Calculated properties

compound  space group  method  result
MgNi2In  P63/mmc  r²SCAN  density of states within about 0.2 eV of the Fermi level 0.593 states/eV per atom
Be₂CdZnTe₄  P3m1  SevenNet-0 (machine-learned potential)  lowest optical phonon at the zone centre (negative if imaginary) 26.83 cm⁻¹